Computed values

[transition-state theory on r2SCAN+rVV10] densified amorphous SiO2, one triplet O2 molecule, at one cell's bottleneck, in a ring of 7 Si and 7 O atoms, centred 1.87 Å from the nearest atom of the undisturbed glass, closest contact O to O 2.36 Å (remark: not checked against measurements; the glass is a bond-switching model; the search can miss sites where the gas takes an electron or reacts; uncertain by an order of magnitude or more; a real film may be far more permeable): log_10 of the 25 °C dilute-gas permeability through that cell, expressed in mol s⁻¹ m⁻¹ Pa⁻¹ = -48.7, log_10 of the 200 °C dilute-gas permeability through that cell, expressed in mol s⁻¹ m⁻¹ Pa⁻¹ = -36.6, log_10 of the 400 °C dilute-gas permeability through that cell, expressed in mol s⁻¹ m⁻¹ Pa⁻¹ = -30.4, log_10 of the 900 °C dilute-gas permeability through that cell, expressed in mol s⁻¹ m⁻¹ Pa⁻¹ = -24.0